{"compound": "Br6 Hf1 Ru1", "space_group": "P-31m", "method": "r²SCAN+rVV10", "G_VRH [GPa]": 9.88, "Young's modulus (Voigt–Reuss–Hill average) [GPa]": 24.65, "elastic modulus C11 [GPa]": 24.97, "elastic modulus C12 [GPa]": 6.27, "elastic modulus C13 [GPa]": 7.57}
{"compound": "Pd1 Ru1 Si3 V1", "space_group": "Pmm2", "system": "on the lattice of VRuCoSi3", "method": "OFR2", "DOS within ~0.2 eV of EF [states/eV per atom]": 0.433}